First-principles data

Calculations on the Co2PtSi2(100) surface (P4/mbm, No. 127) (16.5 Å slab) with LDA (remark: doubtful: a missing or small moment may come from starting with too little spin, or none) yield a DOS within ~0.2 eV of EF of 0.709 states/eV per atom.
Calculations on the (10-10) surface of Mg3Y3IrZn2 (P-62m) (12.3 Å film) with PBEsol yield a DOS within ~0.2 eV of EF of 1.093 states/eV per atom.
With r2SCAN, we obtain for CoPd3Ni4 (I4/mmm, No. 139) a DOS within ~0.2 eV of EF of 1.027 states/eV per atom, a spin polarisation in the vicinity of the Fermi level of -74.71 % and a largest local spin magnetic moment μ_spin of 2.191 Bohr magnetons.
Calculations on the (11-20) facet of nickel monotelluride (NiTe) (R3m, No. 160) (20.7 Å slab) with mTASK yield a DOS within ~0.2 eV of EF of 0.449 states/eV per atom.
With PBEsol, we obtain for a (001)-cut slab of MgY2Se3 (thickness ≈ 9 Å, indices referred to the ordered cell, Dy substituted for the outermost Y) (remark: doubtful) a DOS within ~0.2 eV of EF of 2.607 states/eV per atom.
Calculations on the La4Ga2Al(10-11) surface (R-3m, No. 166) (13.3 Å slab) with r²SCAN+D3(BJ) yield a DOS within ~0.2 eV of EF of 0.751 states/eV per atom.
With HISS, we obtain for the Hf4ZrC2N3(110) surface (I4mm, No. 107) (9.1 Å slab) a DOS within ~0.2 eV of EF of 0.155 states/eV per atom.
With v2-sregTM, we obtain for the CaMg2Ir(110) surface (Cmcm, No. 63) (11.7 Å slab) (remark: doubtful) a DOS within ~0.2 eV of EF of 0.544 states/eV per atom.
Calculations on the Ca2MgAu(110) surface (P4/mmm, No. 123) (10.2 Å slab) with SG4 (remark: doubtful) yield a DOS within ~0.2 eV of EF of 0.828 states/eV per atom.
Calculations on Fe7Ga3 (C2/m, No. 12) with OFR2 yield a DOS within ~0.2 eV of EF of 0.446 states/eV per atom, a spin polarisation in the vicinity of the Fermi level of -31.96 % and a largest local spin magnetic moment μ_spin of 2.442 Bohr magnetons.
Calculations on the Y3Fe2B2N3(100) surface (I4/mmm, No. 139) (5.1 Å slab) with vdW-DF2 yield a DOS within ~0.2 eV of EF of 0.585 states/eV per atom, a spin polarisation in the vicinity of the Fermi level of -6.28 % and a largest local spin magnetic moment μ_spin of 1.876 Bohr magnetons.
With rVV10, we obtain for the (100) surface of BaAu4As2 (C2/m) (12.0 Å film) a DOS within ~0.2 eV of EF of 0.261 states/eV per atom.
With SOGGA, we obtain for the Hf3P(010) surface (Cmcm, No. 63) (5.1 Å slab) a DOS within ~0.2 eV of EF of 1.306 states/eV per atom.
Calculations on the (110) surface of HfPdZn2 (F-43m) (8.9 Å film) with r2SCAN yield a DOS within ~0.2 eV of EF of 0.605 states/eV per atom.
Calculations on the (10-10) surface of Ta2Ni3Zn (P63/mmc) (8.4 Å film) with AM05 yield a DOS within ~0.2 eV of EF of 1.143 states/eV per atom.
With r²SCAN+rVV10, we obtain for LiMgPdSn (F-43m, No. 216) a DOS within ~0.2 eV of EF of 0.257 states/eV per atom and an average Fermi velocity of 10.22 10⁵ m/s.